compound; space group; system; method; remark; result
TaSi2CGe2; P3m1; -4.5% (0001) biaxial strain; MACE-MPA-0 (machine-learned potential); -; "ΔE vs. the undeformed cell 20.58 meV/atom; average in-plane stress (tensile positive) -3.802 GPa"
Al2CuNi; P2/m; +1% biaxial strain in (001), no Poisson relaxation; EAM (force field); doubtful: it relaxed to a cell whose proportions differ from the given one's by over 8%; "ΔE vs. the undeformed cell 1.849 meV/atom; average in-plane stress (tensile positive) 2.094 GPa"
Co3RuSi8; Cmmm; -0.75% (001) biaxial strain; GFN1-xTB (tight binding); -; "ΔE vs. the undeformed cell 0.924 meV/atom; average in-plane stress (tensile positive) -1.373 GPa"
Al2GaPAs2; P3m1; +1.5% (0001) biaxial strain; CHGNet 0.3.0+D3(BJ) (machine-learned potential); -; "ΔE vs. the undeformed cell 2.170 meV/atom; average in-plane stress (tensile positive) 1.021 GPa"
Al2YLaO6; R32; -1% (10-10) biaxial strain; MACE-MPA-0 (machine-learned potential); doubtful: the cells may differ in a second way, such as a distortion that only some of them made, so their differences needn't come from the stated change; ΔE vs. the undeformed cell 2.575 meV/atom
SnF2; P41212; -1% biaxial strain in the (110) plane; r²SCAN; doubtful: it includes the strain energy of another functional's geometry; ΔE vs. the undeformed cell -1.708 meV/atom
Ga3AsSb2; Imm2; +1% uniaxial strain along [010], other dimensions held; PET-OMAD-S (machine-learned potential); -; "ΔE vs. the undeformed cell 0.836 meV/atom; axial stress under uniaxial loading (tensile positive) 1.006 GPa"
Hf3N2O3; Cmcm; +2.25% [001] uniaxial strain; r²SCAN; doubtful; ΔE vs. the undeformed cell 5.739 meV/atom
SnSi2O6; C222; +2% [010] uniaxial strain; PET-OMat-S (machine-learned potential); -; "ΔE vs. the undeformed cell 1.020 meV/atom; axial stress under uniaxial loading (tensile positive) 1.015 GPa"
SnCuAg2; P2_1/m; -2.4% (001) biaxial strain; PBE; doubtful; ΔE vs. the undeformed cell 3.964 meV/atom
SnCdCu2Te2S2; Fmm2; +3% biaxial strain in (001), no Poisson relaxation; AM05; -; "ΔE vs. the undeformed cell 16.91 meV/atom; average in-plane stress (tensile positive) 3.354 GPa"
LuYSi2O7; C2; +1.6% (001) biaxial strain; PBE; -; "ΔE vs. the undeformed cell 4.003 meV/atom; average in-plane stress (tensile positive) 3.200 GPa"
AlGa3As4; Cm; +0.5% (001) biaxial strain; PBEsol; -; "ΔE vs. the undeformed cell 0.461 meV/atom; average in-plane stress (tensile positive) 0.648 GPa"
Cu3PS2Se2; C2; +4.5% shear, axes [100] and [010]; PET-OMat-S (machine-learned potential); -; "ΔE vs. the undeformed cell 5.226 meV/atom; shear component of the stress tensor 1.954 GPa"
B6O; R-3m; +1.6% uniaxial strain along [1-100]; PET-MAD-S 1.6+D3(BJ) (machine-learned potential); -; "ΔE vs. the undeformed cell 3.018 meV/atom; axial stress under uniaxial loading (tensile positive) 8.179 GPa"
GeS2; -; sheet, +1.5% uniaxial strain in its plane, at right angles to a shortest lattice vector; PBEsol; -; "ΔE vs. the undeformed cell 1.736 meV/atom; uniaxial stress (tension positive) 1.152 N/m"